DFT results

| compound | symmetry | theory | lowest optical phonon at the zone centre (negative if imaginary) [cm⁻¹] |
|---|---|---|---|
| cubic In3La | Pm-3m | DFT (PBE) | 71.56 |